Ga5P2As3 [C2] / GFN1-xTB (tight binding) / lowest zone-centre optic mode frequency (negative when imaginary): 79.41 cm-1
In2BN2As [P3m1] / PBEsol / lowest zone-centre optic mode frequency (negative when imaginary): -230.6 cm-1